Computed values

Calculations on Rb3Ce2MgS6 (space group C2/m) with r2SCAN+rVV10 yield an on-site magnetic moment m_Ce of 0.56 μ_B.
Calculations on PdCrTiO6 (space group P4_2nm) with r2SCAN shifted to the HSE06 gap yield a RI at 589 nm (polarization ⊥ c) of 3.25 and a refractive index n_c at 589 nm of 3.67.
With r²SCAN, we obtain for VFeRh2 (space group I4/mmm) a per-atom electron population of the occupied V(3d) states of 3.8, a centroid of the occupied V 3d PDOS (E_F = 0) of -2.10 eV, a per-atom electron population of the occupied Fe(3d) states of 6.5, a centroid of the occupied Fe 3d PDOS (E_F = 0) of -3.40 eV, a per-atom electron population of the occupied Rh(4d) states of 8.3 and a centroid of the occupied Rh 4d PDOS (E_F = 0) of -3.03 eV.
With r²SCAN, we obtain for Zr3Ta2C5 (space group R-3m) a reflection dip wavelength λ_dip of 630 nm and a reflectance at the dip minimum of 27 %.